The neutral Cl vacancy (6-fold site) in RbCuCl3 (No. 139) (pure-element reservoirs, 40-atom supercell) was studied in r²SCAN+D4, where its defect formation energy equals 1.01 eV. Rb5AgSb2 (No. 166) was studied in r²SCANh, where its computed widest gap near the Fermi level equals 1.500 eV and its computed gap between filled and empty levels equals 1.500 eV. CdSe (No. 225) was studied in PBEsol+U+SOC, where its density of states within about 0.4 eV of the Fermi level equals 0.338 states/eV per atom. Within DFT (PBEsol), a substitutional Au impurity at the Mg site in chalcopyrite MgSiAs2 (1 of 16 replaced) is found to have a substitution energy of 1.65 eV. Within WC, Cr2CoGaO6 (No. 146) (remark: doubtful: it includes the strain energy of another functional's geometry) is found to have an energy of formation of -1.89 eV per atom. A substitutional Mn impurity at the Bi site in Bi2O2Te (No. 139) (1 of 10 replaced) was studied in r²SCAN+rVV10, where its net spin moment of the cell equals 4 μB and its largest spin moment on one atom equals 3.361 μB. Within SOGGA, a neutral N interstitial in Ba3ScTi2O9 (P-3m1) (30-atom cell, from the pure elements) (remark: doubtful: it includes the strain energy of another functional's geometry) is found to have a defect formation energy of 1.35 eV. Within DFT (PBEsol), InSnSe3 (P-1) is found to have an elastic Debye temperature of 161.7 K. A substitutional N impurity at the Sn site (next to 2 Si and 2 Sn) in SiSn (No. 1) (1 of 16 replaced) was studied in DFT (PBEsol), where its density of states within about 0.4 eV of the Fermi level equals 0.185 states/eV per atom. A neutral Te vacancy in SnSTe (Imma) (36-atom cell) was studied in DFT (PBEsol), where its density of states within about 0.4 eV of the Fermi level equals 0.263 states/eV per atom. Within r2SCAN meta-GGA, a NaLi2CrO4(100) slab (No. 121) (12.5 Å thick) is found to have an ionization potential of 4.78 eV. A substitutional Pt impurity at the Nb site (site 2 of 2) in NbIr (No. 51) (1 of 12 replaced) was studied in DFT (PBEsol), where its density of states within about 0.4 eV of the Fermi level equals 0.744 states/eV per atom. Within HSE06 hybrid DFT, La3ScN2O3 (No. 8) is found to have a volume of 17.6 Å³ per atom. Within r2SCAN meta-GGA, SrMgAg2Ga2 (No. 164) is found to have an energy of formation of -0.33 eV per atom. The (110) surface of MgZr3Ti2 (P4/mmm) (4.3 Å film) was studied in HSE06 hybrid DFT (remark: doubtful: it includes the strain energy of another functional's geometry), where its surface energy equals 1.42 J/m². Within r2SCAN meta-GGA, a Ca2MnO4(010) slab (No. 55) (4.6 Å thick) is found to have an ionization potential of 4.27 eV.